{"formula": "orthorhombic ordered Mg0.75Zn0.25S", "sg": "No. 31", "xc": "DFT-r2SCAN", "V/N [Å³/atom]": 22}
{"formula": "orthorhombic Cu2Y7Te2", "sg": "No. 44", "xc": "DFT-HSE06", "remark": "the magnetic order is undecided", "magnetic moment per atom [Bohr magnetons per atom]": 0.0}
{"formula": "Sr2Pd2Sb", "sg": "C2/c", "case": "(11-1) surface", "xc": "DFT-r2SCAN", "work function Φ [eV]": 3.0}
{"formula": "ReP4", "sg": "P-1", "xc": "DFT-r2SCAN", "compression modulus [GPa]": 167}
{"formula": "SrLa2O4", "sg": "Pnma", "case": "(001) surface", "xc": "DFT-r2SCAN", "EA (semi-local DFT) [eV]": 1.63, "E_vac − E_VBM (semilocal DFT) [eV]": 5.34}
{"formula": "hexagonal perovskite Ir2ScBa3O9", "xc": "DFT-r2SCAN", "remark": "the magnetic order is undecided", "magnetic moment per atom [Bohr magnetons per atom]": 0.0}
{"formula": "rhombohedral ZrMnO3(11-23) surface", "sg": "No. 161", "xc": "DFT-r2SCAN", "remark": "may be polar", "surface formation energy [J/m2]": 1.5}
{"formula": "CaAl2O4", "sg": "P21/c", "xc": "DFT-r2SCAN", "self-trapping energy for holes [eV]": 1.367, "STH level depth [eV]": 3.14}